{"compound": "AlN", "system": "pair made of a substitutional zinc impurity at the aluminum site and a substitutional lithium impurity at the aluminum site, charge 0, spin 3/2, about Cs symmetry, nucleus: Zn with 4 N at 1.98 to 2.04 Å, part of the defect, 3.78 Å from the atom with the most spin", "method": "r2SCAN on HSE06 geometries", "quadrupole coupling constant of ⁶⁷Zn [MHz]": 23.2, "Voronoi atomic spin population ρ [electrons]": 0.051}
{"compound": "tetragonal perovskite BaTiO3", "system": "substitutional silver impurity at the barium site", "method": "DD-RSH-CAM", "remark": "the perfect host is probably unstable at 0 K; this method missed its lab check", "highest thermodynamically stable charge state [e]": 1, "lowest stable net charge [e]": -1}